{"compound": "Ga1 Gd1 Ge6 In10 Te36", "space_group": "P1, No. 1", "method": "r²SCAN+rVV10", "shear modulus [GPa]": 7, "Young's modulus [GPa]": 19}
{"compound": "K1 Mg1 Na1 Se4 Sn1", "space_group": "C2/c, No. 15", "method": "r²SCAN+rVV10", "shear modulus [GPa]": 11, "Young's modulus [GPa]": 28}
{"compound": "Ca6Ga2As2Se5", "space_group": "R-3m", "method": "r²SCAN+rVV10", "shear modulus [GPa]": 39, "Young's modulus [GPa]": 95}
{"compound": "Fe1 V3", "space_group": "Fm-3m, No. 225", "method": "DFT-r2SCAN", "shear modulus [GPa]": 68, "Young's modulus [GPa]": 175}
{"compound": "Al2 Ge1 Ni2", "space_group": "P3m1, No. 156", "method": "DFT-r2SCAN", "shear modulus [GPa]": 92, "Young's modulus [GPa]": 228}
{"compound": "Bi1 La2 O2", "space_group": "Cmcm, No. 63", "method": "r²SCAN+rVV10", "shear modulus [GPa]": 35, "Young's modulus [GPa]": 90}
{"compound": "thallium indium disulfide-II", "method": "r²SCAN+rVV10", "shear modulus [GPa]": 27, "Young's modulus [GPa]": 70}
{"compound": "Al3 Ge20 Na4", "space_group": "Pm-3n, No. 223", "method": "r²SCAN+rVV10", "shear modulus [GPa]": 34, "Young's modulus [GPa]": 87}